DFT results

r2SCAN run on orthorhombic BaGaMg2 (space group Cmcm) (remark: metallic, and in good metals electrons carry most of the heat) finished: Pugh's ratio B/G = 1.39, longitudinal speed of sound = 3.99 km/s, shear wave velocity = 2.42 km/s, vm = 2.68 km/s, Debye temperature (ΘD) = 258 K, theoretical minimum κL = 0.52 W/mK
r2SCAN run on orthorhombic B4TaTi2 (space group Immm) (remark: metallic, and in good metals electrons carry most of the heat) finished: Pugh's ratio B/G = 1.11, longitudinal speed of sound = 8.58 km/s, shear wave velocity = 5.49 km/s, vm = 6.03 km/s, Debye temperature (ΘD) = 838 K, theoretical minimum κL = 2.4 W/mK
r2SCAN run on V5W4Zn (space group P4/mmm) (remark: metallic, and in good metals electrons carry most of the heat) finished: Pugh's ratio B/G = 3.17, longitudinal speed of sound = 4.93 km/s, shear wave velocity = 2.32 km/s, vm = 2.62 km/s, Debye temperature (ΘD) = 321 K, theoretical minimum κL = 0.90 W/mK
r2SCAN run on AgCoS2 (space group P63/mmc) finished: Pugh's ratio B/G = 3.00, longitudinal speed of sound = 5.09 km/s, shear wave velocity = 2.45 km/s, vm = 2.75 km/s, Debye temperature (ΘD) = 318 K, theoretical minimum κL = 0.84 W/mK
r2SCAN run on tetragonal B4Co4LaSc (space group P4/mmm) (remark: metallic, and in good metals electrons carry most of the heat) finished: Pugh's ratio B/G = 1.67, longitudinal speed of sound = 6.75 km/s, shear wave velocity = 3.90 km/s, vm = 4.33 km/s, Debye temperature (ΘD) = 569 K, theoretical minimum κL = 1.6 W/mK
r2SCAN run on Ta2FeCoIr2Zn2 (space group P-4m2) (remark: metallic, and in good metals electrons carry most of the heat) finished: Pugh's ratio B/G = 2.76, longitudinal speed of sound = 4.59 km/s, shear wave velocity = 2.27 km/s, vm = 2.55 km/s, Debye temperature (ΘD) = 313 K, theoretical minimum κL = 0.87 W/mK
r2SCAN run on rhombohedral AsOY2 (space group R-3m) (remark: metallic, and in good metals electrons carry most of the heat) finished: Pugh's ratio B/G = 1.79, longitudinal speed of sound = 5.59 km/s, shear wave velocity = 3.16 km/s, vm = 3.51 km/s, Debye temperature (ΘD) = 393 K, theoretical minimum κL = 0.93 W/mK
r2SCAN run on orthorhombic Co6PdTi5 (space group Cmmm) (remark: metallic, and in good metals electrons carry most of the heat) finished: Pugh's ratio B/G = 2.13, longitudinal speed of sound = 6.08 km/s, shear wave velocity = 3.27 km/s, vm = 3.65 km/s, Debye temperature (ΘD) = 460 K, theoretical minimum κL = 1.3 W/mK
r2SCAN run on Ca2NiIrSn4 (space group Amm2) (remark: metallic, and in good metals electrons carry most of the heat) finished: Pugh's ratio B/G = 1.89, longitudinal speed of sound = 4.03 km/s, shear wave velocity = 2.24 km/s, vm = 2.50 km/s, Debye temperature (ΘD) = 266 K, theoretical minimum κL = 0.60 W/mK
r2SCAN run on Ti3CSbN (space group P-3m1) (remark: metallic, and in good metals electrons carry most of the heat) finished: Pugh's ratio B/G = 2.17, longitudinal speed of sound = 6.76 km/s, shear wave velocity = 3.61 km/s, vm = 4.03 km/s, Debye temperature (ΘD) = 510 K, theoretical minimum κL = 1.4 W/mK
r2SCAN+U+rVV10 run on FeI2 (space group C2/m) finished: Pugh's ratio B/G = 1.85, longitudinal speed of sound = 2.60 km/s, shear wave velocity = 1.46 km/s, vm = 1.62 km/s, Debye temperature (ΘD) = 152 K, theoretical minimum κL = 0.30 W/mK
r2SCAN+rVV10 run on monoclinic C4H3KN2O2S (space group P2/c) finished: Pugh's ratio B/G = 2.18, longitudinal speed of sound = 4.56 km/s, shear wave velocity = 2.43 km/s, vm = 2.72 km/s, Debye temperature (ΘD) = 357 K, theoretical minimum κL = 1.0 W/mK
r2SCAN+U run on tetragonal Ag3F7Ni2 (space group I4/mmm) finished: Pugh's ratio B/G = 4.74, longitudinal speed of sound = 4.34 km/s, shear wave velocity = 1.76 km/s, vm = 2.00 km/s, Debye temperature (ΘD) = 253 K, theoretical minimum κL = 0.79 W/mK
r2SCAN run on Cu2InSe2S (space group Cc) (remark: metallic, and in good metals electrons carry most of the heat) finished: Pugh's ratio B/G = 3.23, longitudinal speed of sound = 4.26 km/s, shear wave velocity = 1.99 km/s, vm = 2.24 km/s, Debye temperature (ΘD) = 239 K, theoretical minimum κL = 0.59 W/mK
r2SCAN+rVV10 run on PtInTe4 (space group C2/m) (remark: metallic, and in good metals electrons carry most of the heat) finished: Pugh's ratio B/G = 2.37, longitudinal speed of sound = 3.11 km/s, shear wave velocity = 1.62 km/s, vm = 1.81 km/s, Debye temperature (ΘD) = 178 K, theoretical minimum κL = 0.39 W/mK
r2SCAN+U run on triclinic C2CoO6Sr (space group P-1) finished: Pugh's ratio B/G = 2.85, longitudinal speed of sound = 6.03 km/s, shear wave velocity = 2.95 km/s, vm = 3.31 km/s, Debye temperature (ΘD) = 435 K, theoretical minimum κL = 1.3 W/mK
r2SCAN run on Tutton salt Tl2Mg(SO4)2·6H2O finished: Pugh's ratio B/G = 2.98, longitudinal speed of sound = 3.31 km/s, shear wave velocity = 1.59 km/s, vm = 1.79 km/s, Debye temperature (ΘD) = 240 K, theoretical minimum κL = 0.73 W/mK
r2SCAN run on tetragonal ordered PdPtSe0.5S1.5 (space group P-4m2) finished: Pugh's ratio B/G = 4.84, longitudinal speed of sound = 4.28 km/s, shear wave velocity = 1.72 km/s, vm = 1.95 km/s, Debye temperature (ΘD) = 216 K, theoretical minimum κL = 0.59 W/mK
r2SCAN run on triclinic As6Ba2O11 (space group P1) finished: Pugh's ratio B/G = 1.74, longitudinal speed of sound = 3.46 km/s, shear wave velocity = 1.97 km/s, vm = 2.19 km/s, Debye temperature (ΘD) = 254 K, theoretical minimum κL = 0.62 W/mK
r2SCAN run on hexagonal As2PdZr6 (space group P-62m) (remark: metallic, and in good metals electrons carry most of the heat) finished: Pugh's ratio B/G = 1.97, longitudinal speed of sound = 5.43 km/s, shear wave velocity = 2.99 km/s, vm = 3.33 km/s, Debye temperature (ΘD) = 365 K, theoretical minimum κL = 0.86 W/mK
r2SCAN run on tetragonal NbPPd5 (space group P4/mmm) (remark: metallic, and in good metals electrons carry most of the heat) finished: Pugh's ratio B/G = 4.01, longitudinal speed of sound = 5.00 km/s, shear wave velocity = 2.16 km/s, vm = 2.44 km/s, Debye temperature (ΘD) = 293 K, theoretical minimum κL = 0.84 W/mK
r2SCAN run on PdSnSb (space group P21/c) (remark: metallic, and in good metals electrons carry most of the heat) finished: Pugh's ratio B/G = 2.29, longitudinal speed of sound = 4.10 km/s, shear wave velocity = 2.15 km/s, vm = 2.41 km/s, Debye temperature (ΘD) = 252 K, theoretical minimum κL = 0.58 W/mK
r2SCAN+rVV10 run on Y4P3 (space group R-3m) (remark: metallic, and in good metals electrons carry most of the heat) finished: Pugh's ratio B/G = 1.63, longitudinal speed of sound = 5.46 km/s, shear wave velocity = 3.17 km/s, vm = 3.52 km/s, Debye temperature (ΘD) = 359 K, theoretical minimum κL = 0.77 W/mK
r2SCAN run on orthorhombic La4NiPd3 (space group Pmm2) (remark: metallic, and in good metals electrons carry most of the heat) finished: Pugh's ratio B/G = 3.93, longitudinal speed of sound = 3.42 km/s, shear wave velocity = 1.49 km/s, vm = 1.68 km/s, Debye temperature (ΘD) = 171 K, theoretical minimum κL = 0.42 W/mK